- HfO2 in Pca2_1, #29, silicon–tantalum defect pair (Si_Hf–Ta_Hf), charge -2, spin 1/2, about C1 symmetry, nucleus: Hf with 7 O at 2.03 to 2.25 Å, 3.48 Å from the atom with the most spin: hybrid DFT (HSE06) (remark: hardly checked against measurements for such a metal; the electron may be partly the host's own; the isotropic part lacks core polarization) isotropic ¹⁷⁷Hf hyperfine coupling a 11.5 MHz, axial ¹⁷⁷Hf hyperfine coupling b (A∥ = a + 2b) 0.38 MHz